Computed values

InMnP (space group P4/nmm, No. 129) was studied in PBEsol+SOC, where its DOS within ~0.2 eV of E_F equals 0.964 states/eV per atom.

Within HSE, NaBe4As3 (space group R-3m, No. 166) (remark: doubtful: it includes the strain energy of another functional's geometry) is found to have an enthalpy of formation of -0.30 eV atom⁻¹.

Within HSE, TaNiCu2 (space group P4/mmm, No. 123) is found to have a calculated E_g of 0.00 eV.

Within SevenNet-l3i5 (machine-learned potential), Zn5Cu4 (space group I4/mmm, No. 139) (under 8 GPa) (remark: doubtful: it relaxed to a cell whose proportions differ from the given one's by over 8%) is found to have a minimum optical phonon frequency ω_min at the Γ point (imaginary modes negative) of 120.7 cm-1.